Within RPBE-D3//r²SCAN+rVV10, MeNH2 adsorbed on bare Ge(100), with buckled dimers (p(2×2)) (molecular adsorbate, areal density 0.78 nm⁻²) (remark: the same calculation in r2SCAN+rVV10 missed its lab check) is found to have an adsorption energy, defined as E(adsorbate/surface) − E(surface) − E(free adsorbate) of -1.09 eV. Within rev-vdW-DF2//r²SCAN+rVV10, SiMe3(NMe2) adsorbed on amorphous SiO2 with 2.1 OSiMe3 and 2.1 OH per nm² (coverage 0.69 per nm², intact) (remark: not checked against measurements; one small patch, and a learned potential made the glass; the surface is metastable, as it has a lower form) is found to have an adsorption energy, defined as E(adsorbate/surface) − E(surface) − E(free adsorbate) of -0.45 eV. Within r²SCAN+rVV10//rev-vdW-DF2, MoBr4 adsorbed on Mo/N-terminated β-Mo2N(001) (remark: the same calculation in rev-vdW-DF2 missed its lab check; may include the slab's own magnetism) is found to have an energy of adsorption (negative = exothermic) of -6.69 eV and a formation energy relative to Mo(s), HBr(g) and H₂(g) of -7.92 eV. Within rev-vdW-DF2//r²SCAN+rVV10, NiCp2 adsorbed on hydroxylated monoclinic ZrO2(-111), with 4.5 bridging OH per nm² (molecular adsorbate, areal density 0.75 nm⁻²) (remark: not checked against measurements) is found to have an adsorption energy, defined as E(adsorbate/surface) − E(surface) − E(free adsorbate) of -0.72 eV. AlCl₃ on Si(100)-(2×1) with each dimer atom capped by a single F (molecular adsorbate, areal density 0.85 nm⁻²) was studied in r²SCAN+rVV10 (remark: not checked against measurements; counts from the monomer, though the vapour can be largely dimers; at best metastable, as a reacted form is lower in r2SCAN+rVV10), where its adsorption energy, defined as E(adsorbate/surface) − E(surface) − E(free adsorbate) equals -1.04 eV. the HF adsorbate on Cu(111) was studied in r²SCAN+rVV10//rev-vdW-DF2 (remark: the same calculation in rev-vdW-DF2 missed its lab check), where its energy of adsorption (negative = exothermic) equals -0.20 eV. Within r²SCAN+rVV10//rev-vdW-DF2, TiF₄(ads) on TiN(100) with N/Ti termination (remark: the same calculation in rev-vdW-DF2 missed its lab check) is found to have an energy of adsorption (negative = exothermic) of -3.67 eV and a formation energy relative to Ti(s), HF(g) and H₂(g) of -9.61 eV. MeOH adsorbed on β-Si3N4(0001) with 6.0 NH2 and 6.0 NH per nm² (molecular adsorbate, areal density 0.67 nm⁻²) was studied in RPBE-D3//r²SCAN+rVV10 (remark: not checked against measurements), where its adsorption energy, defined as E(adsorbate/surface) − E(surface) − E(free adsorbate) equals -0.53 eV. TiCp2Me2 adsorbed on hydroxylated α-Al2O3(0001), with 15.3 bridging OH per nm² (coverage 0.73 per nm², intact) was studied in rev-vdW-DF2//r²SCAN+rVV10 (remark: not checked against measurements), where its adsorption energy, defined as E(adsorbate/surface) − E(surface) − E(free adsorbate) equals -0.74 eV. H2 adsorbed on Mo(110) was studied in r²SCAN+rVV10//rev-vdW-DF2 (remark: the same calculation in rev-vdW-DF2 missed its lab check), where its energy of adsorption (negative = exothermic) equals -0.49 eV. Within ωB97M-V//r²SCAN+rVV10, TiCl₄ adsorbed on AlN(0001) with OH on 3/4 of the top Al atoms and H₂O on the remaining 1/4 (molecular adsorbate, areal density 1.00 nm⁻²) (remark: not checked against measurements; the slab has an unscreened polarization field; the surface is metastable, as it has a lower form; a bond of the surface opens) is found to have an adsorption energy, defined as E(adsorbate/surface) − E(surface) − E(free adsorbate) of -0.47 eV. Within r²SCAN+rVV10//rev-vdW-DF2, CH₃C(CH₂)CH₃(ads) on Al₃Sc(111) with Al/Sc termination (remark: the same calculation in rev-vdW-DF2 missed its lab check) is found to have an energy of adsorption (negative = exothermic) of -0.67 eV and an energy of formation from CH₄(g) and H₂(g) of 3.03 eV.